{"formula": "Zr₄N₅", "case": "(100) film, about 11 Å thick, with C for the outermost N", "xc": "DFT-HSE06", "density of states within about 0.2 eV of the Fermi level [states/eV per atom]": 0.122}